1. AgIn3P2Te2 (P-4m2): GGA-PBEsol formation energy -0.19 eV per atom
2. MnAl2Ge (Cmcm, no. 63): r²SCAN (remark: doubtful: it includes the strain energy of another functional's geometry) formation energy -0.07 eV per atom
3. PdAuAgIn (I-4m2, no. 119): WC (remark: doubtful: it includes the strain energy of another functional's geometry) formation energy -0.25 eV per atom
4. Al2BP2As (P3m1, no. 156): PET-MAD-S 1.6 (machine-learned potential) formation energy -0.40 eV per atom